Compound	Symmetry	Case	Theory	Remark	Result
CH4 adsorbed on bare zinc-blende ZnS(110)	-	coverage 0.82 per nm², intact	RPBE-D3//r2SCAN+rVV10	the same calculation in r2SCAN+rVV10 missed its lab check	energy of adsorption, negative when adsorption is favorable -0.22 eV
ZrCl4 on clean NiO(100)	-	adsorbed without dissociation, 0.73/nm²	HSE06-D3//r2SCAN+rVV10	not checked against measurements; no Hubbard U	energy of adsorption, negative when adsorption is favorable -2.94 eV
diamond-cubic germanium	-	carbon–vacancy pair, at the measured lattice, charge -2, spin 1, about Cs symmetry, nucleus: Ge with 4 Ge at 2.46 to 2.52 Å, 4.87 Å from the atom with the most spin, mean of 2 alike	DD-PBE0 on HSE06 geometries	the isotropic part lacks core polarization	isotropic component of the germanium-73 hyperfine tensor -11.3 MHz; b(⁷³Ge) (hyperfine tensor with A∥ = a + 2b) -1.49 MHz
α-quartz SiO2(0001) with 9.7 geminal silanols per nm²	-	band of the Si-O stretch of OH bonded to Si (mixed with the motion of the slab's own bonds; the higher in wavenumber of 2 such; one mode per cell) at the reacting site after the step O-H* + SiMe3(NMe2) → O-SiMe3* + HNMe2, cell area 1.4 nm²	PBEsol	such values missed their lab check in r2SCAN+rVV10; the product may have lower forms	harmonic normal-mode frequency 1011 cm⁻¹
cubic purple plague	No. 225	zinc on the aluminum site, Δμi ≤ 0 and vacancy E_f ≥ 0 as the only bounds on the rich limits, no limits from other compounds	PBEsol on r2SCAN geometries	not checked against measurements	Zn impurity formation energy in the Au-rich limit, referenced to bulk Zn -0.21 eV; Zn impurity formation energy in the Al-rich limit, referenced to bulk Zn 0.47 eV
reaction Ti(CH3)2Cp2(g) + 2 SiH3N(CH3)2(g) → TiSi2(s) + 2 CpH(g) + 2 CH3NCH2(g) + 1/2 C2H4(g) + 3 H2(g) + CH4(g)	-	-	ωB97M(2) with measured sublimation enthalpies and rev-vdW-DF2's formation energy of the solid	the same calculation in ωB97M-V missed its lab check	reaction enthalpy at 298 K 2.49 eV
gaseous MoEtCl4	-	name: tetrachloro(ethyl)molybdenum	CCSD(T)//ωB97X-D3(BJ)	not checked against measurements	ionisation energy (vertical) 8.64 eV; adiabatic ionization potential with rearrangement of the cation 7.97 eV; electron affinity (vertical) 3.17 eV; adiabatic electron affinity 3.63 eV; vertical detachment energy (VDE) of the anion 3.80 eV
wurtzite aluminum nitride	No. 186	complex of sulfur on the nitrogen site and a native nitrogen interstitial, global-minimum configuration found for each charge state	r2SCAN	not checked against measurements	relaxation volume ΔV_rel of the 0 charge state 19.0 Å^3; rate of change of formation energy with (001) in-plane biaxial tensile strain at charge 0 -421 meV/%; dE_f/dε for uniaxial stress ∥ [100] (ε > 0 in tension, q = 0, min. over orientations) -182 meV/%; dE_f/dε for uniaxial stress ∥ [100] (ε > 0 in tension, q = 0, max. over orientations) -86 meV/%
hydroxylated (0001) surface of wurtzite ZnO with 5.6 bridging OH groups per nm²	-	C atom (bonded to O and 2 C) of intact adsorbed hexafluoroacetylacetone (enol), coverage 0.92 × 10¹⁴ cm⁻²	HSE06 ΔSCF on r2SCAN+rVV10 geometries	not checked against measurements; the slab has an unscreened polarization field; a bond of the surface opens	C 1s core-level shift vs. gas-phase hexafluoroacetylacetone (reference C bonded to O and 2 C, 1.23, 1.43 and 1.54 Å from its non-H neighbours) -4.84 eV
Mn_4 on clean InP(110)	-	most favorable adsorption geometry found, cluster unreacted with the surface	PBEsol	the same calculation in r2SCAN+rVV10 missed its lab check; an atom lies within the surface; rests on an intact structure that is metastable against reacting with the surface; its magnetic state differs between methods	Eb = (E_slab + n E_atom − E_cluster/slab)/n 3.63 eV
zircon (ZrSiO4)	-	complex of lanthanum on the zirconium site and phosphorus on the silicon site, global-minimum configuration found for each charge state	DD-r2SCAN	its two charges lie on unlike sites or axes; not checked against measurements	charge-state transition level (0/-2) referenced to the VBM 6.72 eV; pressure coefficient of the (0/-2) transition level relative to the valence band maximum 22 meV/GPa; pressure coefficient of the depth of the (0/-2) charge transition level below the conduction band edge 5 meV/GPa
Ta in fcc Ir (at the Σ3 (112)[1-10] STGB)	-	on Ir sites, solute coverage 1.38 atoms/nm²	r2SCAN + Landauer transport	this method missed its lab check on pure metals' clean boundaries; the solute hardly binds there; the solute's site lies off the boundary plane; may not be converged	segregation-induced change in GB specific resistance 0.069 fΩ m²; RA 0.644 fΩ m²; electron reflection coefficient R (mean) 56.2 %; area-normalized Landauer conductance 0.8731 ×10¹⁵ S/m²
amorphous InGaZnO4 surface with 6.9 OH groups per nm²	-	band of the C-C stretch of CH3 bonded to C (mixed with the rock of CH3 bonded to C; skeletal bend at C bonded to three C and N; the highest in wavenumber of 3 such; 2 modes per cell) at the reacting site before the step O-H* + O-SiH2(NHtBu)* → (O)2SiH2* + tBuNH2 (earlier: SiH2(NHtBu)2 binds at O-H and loses NHtBu as tBuNH2), cell area 1.2 nm²	r2SCAN+rVV10	one small patch, and a learned potential made the glass	mean bond distance of the stretching bonds 1.529 Å; longitudinal interatomic force constant (Cartesian IFC) of the bond 16.7 eV/Å²; assigned motion's contribution to the vibrational band 36 %
reaction 40/13 ZrAl3(s) + Zr(N(CH3)2)4(g) → 17/13 Al4C3(s) + 4 AlN(s) + 53/13 ZrC(s) + 12 H2(g)	-	-	rev-vdW-DF2	this method missed its lab check, putting depositions too far uphill	ΔEel for the reaction -10.34 eV; Gibbs reaction energy at 200 °C, all gases at 1 bar each -18.18 eV; Gibbs reaction energy at 300 °C, all gases at 1 bar each -19.25 eV; Gibbs reaction energy at 400 °C, all gases at 1 bar each -20.35 eV
Si_db + Cl (site back-bonded to three Si) near the interface of an Al2O3 film on a Si(001) substrate	-	0.6 Å deep in Si, interface 2, bottom Si(001)/Al2O3 interface	HSE06	one site in one model; the site was built around H, so may be tight; a lower structure may be missing; not checked against measurements	Cl binding energy at fixed charge state q = 0 (free-atom reference, positive = bound) 4.04 eV; Cl binding energy with respect to the isolated atom, Fermi energy at the valence-band edge of Si (positive if binding is favourable) 4.02 eV; BE relative to gas-phase atomic Cl (EF = (EC + EV)/2 of Si, positive = favorable binding) 4.04 eV; binding energy referenced to a single Cl atom in vacuum (n-type limit with EF at the Si CBM, positive for exothermic binding) 3.67 eV
4H-SiC	P63mc	Mg on Si's site next to P on C's site, 4H polytype, charge 0, spin 1/2, on the quasi-cubic site of C and the quasi-cubic site of Si, about Cs symmetry, nucleus: Si with 4 C at 1.87 to 1.91 Å, 1.88 Å from the atom with the most spin	PBEsol on HSE06 geometries	-	integrated spin magnetization in the atom's Voronoi volume 0.011 electrons